{"compound": "Tc5Si3", "space_group": "I4/mcm", "method": "r²SCAN", "average volume per atom [Å³/atom]": 13.3}